Q: What does TPSS give for a neutral missing Al atom (v_Al) (site 2 of 2) in ZnAl4O7 (#15) (periodic cell with 48 atoms) (remark: doubtful)?
A: The theoretical largest E_g near the Fermi energy is 2.965 eV and the theoretical gap between the highest occupied and lowest unoccupied levels is 0.912 eV.

Q: What does HSE06+D3(BJ) give for a neutral vanadium interstitial in NbVI6 (#162) (periodic cell with 24 atoms) (remark: doubtful)?
A: The theoretical largest E_g near the Fermi energy is 0.691 eV.